At the optB88-vdW//rev-vdW-DF2 level, P2 adsorbed on the Si-terminated Mo<sub>3</sub>Si(110) surface (remark: the same calculation in rev-vdW-DF2 missed its lab check; a bond is so stretched that an adsorbate may be little more than its pieces) shows a formation energy ΔE<sub>f</sub> with respect to gaseous PH<sub>3</sub> and H<sub>2</sub> of -2.28 eV.

According to HSE06 (relaxed in HSE06), an O vacancy holding two H in amorphous In-Ga oxide (In:Ga = 1:1) (averaged over sites, E<sub>F</sub> = CBM, ½O<sub>2</sub> and ½H<sub>2</sub> references) (remark: a learned potential made the glass; not checked against measurements) has a formation energy at charge +2 of 3.12 eV and a formation energy at charge 0 of 3.99 eV.

According to HSE06, Cl_O in amorphous In-Zn oxide (In:Zn = 1:2) (O site with d(O–Zn) = 1.88 Å and d(O–In) = 2.03, 2.05 Å in the defect-free cell, ε<sub>F</sub> at CBM, μ = ½E(Cl<sub>2</sub>) and ½E(O<sub>2</sub>)) (remark: a learned potential made the glass; not checked against measurements; one site in one model; includes a lasting rearrangement of the glass) has a formation energy at charge +1 of 1.52 eV.

According to optB88-vdW//rev-vdW-DF2, SiF adsorbed on the Si-terminated TaSi<sub>2</sub>(10-12) surface (remark: the same calculation in rev-vdW-DF2 missed its lab check) has a formation energy w.r.t. HF(g) + SiH<sub>4</sub>(g) + H<sub>2</sub>(g) of -1.67 eV.